Computed values

With r²SCAN+rVV10, we obtain for an Y adatom on Ru(0001) (remark: this method missed its lab check on barriers; the program warned about an electronic state) a hopping barrier along the easiest diffusion direction of 0.199 eV. Calculations on the N-O pair (interstitial N and interstitial O) in RuAl (Pm-3m) (CsCl type structure, 108-site supercell) with r²SCAN (remark: not checked against measurements; the interaction reaches far, so further shells and periodic images may matter) yield a binding energy (most stable structure identified, positive for attraction and negative for repulsion) of -0.086 eV.